With r²SCAN+rVV10//rev-vdW-DF2, we obtain for the reaction N2H4* → 2 NH2* on Ir(111) precovered with 1.2 (MeCp) per nm² (1.61 nm² cell) (remark: the same calculation in rev-vdW-DF2 missed its lab check on clean surfaces' barriers; the clean surface's cell may differ in width) a change in apparent activation energy relative to the clean surface, both measured from the gas phase of 0.38 eV. With ωB97M-V//ωB97X-D3(BJ), we obtain for the gas-phase dissociation ZnEt(nPr)⁺ → Zn(nPr)⁺ + C2H5 (remark: not checked against measurements) a dissociation energy at 0 K of 1.54 eV. Calculations on an O atom (bonded to C, and to Si of the surface) of intact adsorbed HCOOH on clean CoSi<sub>2</sub>(111) with the surface stacking sequence Si/Co/Si (coverage 0.91 per nm²) with PBEsol ΔSCF on r²SCAN+rVV10 geometries (remark: its lab check passed, but had no case like this; at best metastable, as a reacted form is lower) yield an O 1s binding energy (referenced to the Fermi level, calibrated to one measured line) of 533.10 eV. Calculations on gaseous (SiMe2OMe)2O (name: 1,3-dimethoxytetramethyldisiloxane) with ωB97X-D3(BJ) yield a bond distance d(C–H) of 1.101 Å, a bond distance d(C–O) of 1.416 Å, a smallest silicon-oxygen bond distance of 1.638 Å, a largest silicon–oxygen bond length of 1.648 Å, a smallest silicon-carbon bond distance of 1.852 Å and a largest silicon–carbon bond length of 1.864 Å. Calculations on a neutral Mg atom interacting with a neutral Sc atom in vacuum (lowest electronic state found) with scalar-relativistic r²SCAN yield a highest occupied molecular orbital energy at a separation of 0.15 Å of -3.88 eV, a highest occupied molecular orbital energy at a separation of 0.2 Å of -2.71 eV, a highest occupied molecular orbital energy at a separation of 0.25 Å of -2.45 eV, a highest occupied molecular orbital energy at a separation of 0.3 Å of -2.07 eV, a highest occupied molecular orbital energy at a separation of 0.35 Å of -2.07 eV and a highest occupied molecular orbital energy at a separation of 0.4 Å of -5.20 eV. With CCSD(T)//ωB97X-D3(BJ), we obtain for the gas-phase dissociative electron attachment e⁻ + tBuBr → CH3CBr(CH2)CH3⁻ (as loosely held pieces) + H (parent molecule: tert-butyl bromide) (remark: not checked against measurements) a thermodynamic threshold energy at 0 K of 0.90 eV. Calculations on the reaction APTES → C9H22NO3Si* + H* (by C-H scission; APTES = (3-aminopropyl)triethoxysilane) on pristine Ru(0001) (1.01 nm² cell, gas at 10 Pa) with transition-state theory on rev-vdW-DF2//r²SCAN+rVV10 (remark: this method missed its lab check on sticking probabilities; crowded by its periodic images; with estimated vibrations) yield a log10 of the net turnover frequency in s⁻¹ at 150 °C, neglecting competing reactions of 4.2, a log10 of the net turnover frequency in s⁻¹ at 250 °C, neglecting competing reactions of 4.2, a log10 of the net turnover frequency in s⁻¹ at 350 °C, neglecting competing reactions of 4.2 and a log10 of the net turnover frequency in s⁻¹ at 450 °C, neglecting competing reactions of 4.1. Calculations on the gas-phase DEA channel IrCl2(NH2) + e⁻ → IrCl2⁻ + NH2 with r²SCAN-D4//ωB97X-D3(BJ) (remark: not checked against measurements) yield a thermodynamic threshold energy at 0 K of -0.20 eV. Calculations on the 180° domain wall parallel to (10-10) in CuBr (wurtzite, P6_3mc) (the zigzag inversion boundary IDB*, at +3% biaxial strain across the polar axis) with r²SCAN+rVV10 (remark: not checked against measurements) yield an E<sub>DW</sub> of 18.6 mJ/m², a domain-wall migration barrier per unit area of 46.4 mJ/m² and a polarization change from one side of the DW to the other of 53.6 μC/cm². Calculations on Se replacing N in beta-Si<sub>3</sub>N<sub>4</sub> (on the N site with 3 Si neighbours at a mean 1.74 Å, net spin 0 μB at charge +1 and 1 μB at charge 0, in a metastable form at charge 0) with HISS (remark: one charge is never the lowest (negative U); such values missed their lab check) yield a vertical optical ionization energy, electron to the conduction band, initial charge state 0 of 3.29 eV and a vertical emission energy for radiative hole capture at charge state 0 of 3.33 eV. Calculations on the bond-breaking step that turns adsorbed CH<sub>2</sub>NH<sub>2</sub> into adsorbed CHNH<sub>2</sub> plus hydrogen adatom on Al/Ni-terminated NiAl(110) with harmonic transition-state theory on r²SCAN+rVV10//rev-vdW-DF2 (remark: the same calculation in rev-vdW-DF2 missed its lab check on barriers) yield a log10(k<sub>f</sub>/s⁻¹) at 200 °C of 6.9, a log10(k<sub>f</sub>/s⁻¹) at 300 °C of 7.9, a log10(k<sub>f</sub>/s⁻¹) at 400 °C of 8.6 and a common logarithm of the rate constant of the back reaction in s⁻¹ per site, at 300 °C and unit coverages of 8.6. With DFT-r2SCAN, we obtain for a Zn atom (bonded to 4 O; 3.77 Å from the defect) at an O vacancy holding one H (charge -1; as H on metal; the missing O was bonded to 3 In; nearest metals In at 1.9 Å, In at 2.0 Å, In at 2.2 Å, Zn at 3.0 Å and In at 3.1 Å) in amorphous InGaZnO4 (remark: not checked against measurements; a learned potential made the glass; it may ionize in a larger cell; metals trap two of the electrons, and in HSE06 such forms are almost never as stable as charge +1; without the cell's charged background, about 0.2 eV higher per unit of positive charge; with the core hole its sign may differ) a Zn 1s binding energy shift in the initial-state approximation, relative to the Zn mean in the pristine film of 0.39 eV and an initial-state Zn 1s core-level shift (CLS) from the same atom's binding energy in the pristine structure of -0.09 eV. With r²SCAN with semicore states, we obtain for an O atom (bonded to 3 In and 1 Zn at 2.02 to 2.34 Å) in amorphous In-Ga-Zn oxide (In:Ga:Zn = 3:2:1) (defect-free, quenched sample 1) (remark: such values missed their lab check; a learned potential made the glass) a ¹⁷O quadrupolar coupling constant C_Q of 3.32 MHz. With PBEsol ΔSCF on r²SCAN+rVV10 geometries, we obtain for a surface Mo atom (bonded to 2 O and 10 Mo, and to F of the adsorbate; 1.1 Å below the adsorbate-free surface's top heavy atom) beside adsorbed atomic F on Mo(110) with half a monolayer of O adsorbed at three-fold hollows in a (2×1) pattern (coverage 0.89 per nm²) (remark: its lab check passed, but had no case like this) a Mo 3d5/2 binding energy (referenced to the Fermi level, calibrated to one measured line) of 228.35 eV and an E<sub>B</sub>(Mo 3d5/2) − E<sub>B</sub>(substrate Mo 3d5/2) of 0.45 eV. Calculations on an O atom (bonded to 3 In and 1 Zn; 2.64 Å from the defect) at an O vacancy holding one H (charge +1; as H on metal; the missing O was bonded to 3 In and 1 Ga; nearest metals Ga at 1.8 Å, In at 2.4 Å, In at 2.5 Å, In at 2.5 Å and Ga at 3.6 Å) in amorphous In-Ga-Zn oxide (In:Ga:Zn = 2:1:2) with DFT-r2SCAN (remark: such values missed their lab check; a learned potential made the glass) yield a ¹⁷O quadrupolar coupling constant C_Q of -1.84 MHz and a quadrupole asymmetry parameter η of 0.63. Calculations on an O atom (neighbours Ga at 1.97 Å (which has 6 O), In at 2.10 Å (6 O), In at 2.11 Å (6 O), In at 2.40 Å (5 O)) in amorphous 5:1:3 indium-gallium-zinc oxide (defect-free, quenched sample 4, 1 eV broadening, energy scale calibrated to ZnO's measured peak) with r²SCAN with half a core hole (remark: not checked against measurements; a learned potential made the glass) yield a cross section at the 1st of 2 maxima in the O K-edge NEXAFS spectrum of 1.08 Mb and an O K-edge absorption cross section at the 2nd of 2 peaks of 0.98 Mb. Calculations on the reaction of GeCl<sub>4</sub> with CH<sub>3</sub>OH to form GeCl<sub>3</sub>OCH<sub>3</sub> and HCl in the gas phase with PBE0-D3(BJ)//ωB97X-D3(BJ) yield an enthalpy of reaction at 298 K of 21.2 kJ mol⁻¹. Calculations on a trivalent carbon defect bonded to three silicon atoms near the interface of SiO<sub>2</sub> on the polar faces of 4H-SiC (0.8 Å into the 4H-SiC from interface 2, the C face, (000-1), of 4H-SiC against SiO2, total charge +1, reaction: C-H + H in a bond of the channel → bare C + H2) with HISS (remark: one path at one site in one model; an end point may not be fully relaxed; the same calculation in HSE06 missed its lab check) yield an energy of the final state relative to the neutral dangling bond alone, H2 in the gas and a hole at the valence edge of 4H-SiC of 0.07 eV. With LC-ωPBE-D3(BJ)/SMD//B3LYP-D4, we obtain for the reaction of Si(NH<sub>2</sub>)<sub>2</sub>(OH)-NHSiH<sub>3</sub> (Si3N4 cluster model) with two HF in water to break the Si–N bond (3 further explicit waters, etchant at 1 mol/L, its parts already together, associative path) (remark: this method missed its lab check; the change with temperature is unreliable; probably overstates the barrier, as another protonated group would leave first; ωB97M-V's Si-N barriers are far below those from measured etch rates) a log10(k<sub>Eyring</sub>/s⁻¹) per bond at 80 °C with 1 mol/L pre-associated etchant of 4.8. With rev-vdW-DF2, we obtain for adsorbed CF on clean RuAl(110) (coverage 1.00 per nm², reacted: split into C (on Al and Ru) and F (on Al and Ru), 1 C-F bond opened) (remark: the same calculation in r2SCAN+rVV10 missed its lab check; other products may be lower) an E<sub>ads</sub> for reactive adsorption from the gas phase (negative if exothermic) of -6.11 eV. With DFT-HSE06, we obtain for Co replacing Hf in baddeleyite-type HfO<sub>2</sub> (charge +2, spin 3/2, about C1 symmetry, nucleus: O with 1 Co at 1.97 Å and 2 Hf at 2.30 to 2.44 Å, 1.97 Å from the atom with the most spin) (remark: a lower, rearranged state exists; the ground state is unsure) a ¹⁷O HFC principal value A<sub>ii</sub> (lowest in magnitude) of 19.3 MHz, a ¹⁷O principal hyperfine coupling constant (middle by magnitude) of 24.1 MHz, an oxygen-17 hyperfine interaction tensor eigenvalue farthest from zero of -108 MHz and a core-polarisation term of the isotropic ¹⁷O HFCC of 38.6 MHz. Calculations on gaseous Co(NH2)(chd) (name: amido(1,3-cyclohexadiene)cobalt) with ωB97M-V//ωB97X-D3(BJ) (remark: a ground state's spin is unsure; spin-contaminated) yield a N 2p component of the MO emptied upon vertical ionization of 53 %, a Co 3d component of the MO emptied upon vertical ionization of 25 %, a C 2p component of the MO emptied upon vertical ionization of 17 % and an RMS radius of the orbital vacated by vertical ionization of 1.8 Å. Calculations on Ti replacing Dy in bixbyite Dy<sub>2</sub>O<sub>3</sub> (on the 8a site with 6 O neighbours at a mean 2.28 Å) with DD-RSH-CAM (remark: this method missed its lab check on levels) yield a zero-phonon energy for hole capture at a centre of charge 0 of 4.39 eV, a relaxation energy E<sub>rel</sub> (hole capture, initial charge 0) of 1.27 eV, a mean phonon energy of the q → q + 1 hole-capture transition with q = 0 of 67 meV, a Huang–Rhys factor (lower bound) for hole capture in the 0 charge state of 19.0, a classical activation barrier to radiationless hole capture at a centre of charge 0 of 1.90 eV and an emission maximum assuming radiative hole capture by a center of charge 0 of 3.11 eV. Calculations on an O atom (neighbours Ga at 1.82 Å (which has 4 O), Zn at 1.92 Å (4 O), Zn at 1.95 Å (3 O); 3.47 Å from the defect) at an O vacancy (charge 0; the missing O was bonded to 2 In and 2 Zn; nearest metals Zn at 1.7 Å, In at 2.2 Å, In at 2.6 Å, Zn at 3.0 Å and Ga at 3.1 Å) in amorphous In-Ga-Zn oxide (In:Ga:Zn = 1:1:2) with r²SCAN ΔSCF (remark: not checked against measurements; a learned potential made the glass) yield an O 1s chemical shift in binding energy, referenced to the average of all O sites in the defect-free film of -0.58 eV. With HSE06-D3(BJ)//r²SCAN+rVV10, we obtain for the etch step (*O)2Si(OH)2 + H2O(g) + NH3(g) → (*O)Si(OH)3 + *OH + NH3(g) (H2O breaking the Si-O back bond, with NH3 as the proton's relay; once the site has reacted with 1 H2O) on α-cristobalite SiO<sub>2</sub>(101) at a single-silanol coverage of 4.9 groups/nm² (1.63 nm² cell) (remark: r2SCAN+rVV10 missed its lab check on barriers; a higher saddle may lie on the way; the saddle covers only a later part of the step) a ΔE‡ relative to the adsorbed reactants of 1.02 eV and a transition-state energy minus the sum of the isolated reactant energies of -0.31 eV. With LAK ΔSCF on r²SCAN geometries, we obtain for an O atom (neighbours Ga at 1.84 Å (which has 4 O), Ga at 1.96 Å (5 O), Ga at 2.04 Å (4 O); 2.48 Å from the defect) at an O vacancy (charge 0; the missing O was bonded to 3 Ga; nearest metals Ga at 1.4 Å, Ga at 1.6 Å, Ga at 2.1 Å, Ga at 3.0 Å and Ga at 3.4 Å) in amorphous Ga2O3 (remark: not checked against measurements; a learned potential made the glass) an O 1s chemical shift in binding energy, referenced to the average of all O sites in the defect-free film of -0.12 eV. With PBEsol ΔSCF on r²SCAN+rVV10 geometries, we obtain for a surface Mg atom (bonded to 5 O, and to F of the adsorbate; 2.2 Å below the adsorbate-free surface's top heavy atom) beside reacted CF2 (split into CO (with O from the slab, on Mg) and 2 × F (on Mg)) on pristine MgO(100) (coverage 0.71 per nm²) (remark: its lab check passed, but had no case like this; other products may be lower) an E<sub>B</sub>(Mg 2p3/2) − E<sub>B</sub>(substrate Mg 2p3/2) of 0.30 eV. With RPBE, we obtain for an adsorbed Y atom on Si/Y-terminated YSi(001) (CrB type) (ideal cut) (remark: not checked against measurements; uses lower magnetic states in which it wasn't relaxed; this ideal face wouldn't be stable in equilibrium) an effective formation energy at 300 °C relative to the stoichiometric bulk crystal of 1.46 eV. With r²SCAN+rVV10, we obtain for one Co atom on a perfect GaSe monolayer without a substrate (remark: not checked against measurements) a penetration barrier through the sheet from the most stable site of 1.68 eV. Calculations on tetragonal Ru<sub>4</sub>LaB<sub>4</sub> (space group P4<sub>2</sub>/n) (r2SCAN structure) with DFT-r2SCAN yield a (ρ₀λ)_a, constant mean free path of 21.3 ×10⁻¹⁶ Ω m², a (ρ₀λ)_c, constant mean free path of 14.0 ×10⁻¹⁶ Ω m² and a resistivity times electron mean free path (same λ for all states, from the directional mean of the conductivity) of 18.2 ×10⁻¹⁶ Ω m². With RPBE//rev-vdW-DF2, we obtain for the reaction SiI2* → SiI* + I* on Ru/Si-terminated CsCl-type RuSi(110) (remark: the top lies below the separated reactants or products) a barrier height from the adsorbed reactant to the transition state of -0.29 eV and an apparent activation barrier, referenced to the gas-phase reactant of -1.74 eV. Calculations on the reaction SiH2CH3* → SiH(CH3)* + H* (decomposition of an adsorbed fragment; the group's H moves to a surface Si atom that is bonded to its site, and its Si atom bonds to a surface Si atom that is bonded to its site) at neighbouring atoms of two dimers in one row (Si-SiH2CH3 and Si-H) on otherwise bare Si(001)-(2×1) (2.36 nm² cell) with RPBE//r²SCAN+rVV10 (remark: r2SCAN+rVV10 missed its lab check on barriers; a bare dimer is flat rather than buckled in some state) yield a barrier height of 0.50 eV and an energy barrier of the reverse step of 0.47 eV.